Within HSE, a rhenium-for-aluminum substitution (Re(Al)) in rhombohedral lanthanum aluminum oxide is found to have a nearest-neighbor Re-O distance (charge state +1) of 1.98 Å, a displacement of Re from the lattice site in charge state +1 of 0.00 Å, a nearest-neighbor Re-O distance (charge state 0) of 2.02 Å, a displacement of Re from the lattice site in charge state 0 of 0.00 Å, a nearest-neighbor Re-O distance (charge state -1) of 2.05 Å and a displacement of Re from the lattice site in charge state -1 of 0.00 Å.